Computed values

Formula & Symmetry & Theory & Result \\
\hline
HoZn2 & Imma & r2SCAN & plasma energy (a) 4.9 eV; plasma energy (b) 4.1 eV; plasma energy (c) 3.8 eV \\
KAu5 & P6/mmm & PBEsol with spin–orbit coupling & plasma energy 5.1 eV; root mean square Fermi speed 0.93 ×10⁶ m/s; states of both spins at Fermi level 0.24 per eV per atom; electron phonon coupling lambda 0.24; transport electron phonon coupling 0.23; phonon energy below which half of the transport coupling lies 7.5 meV \\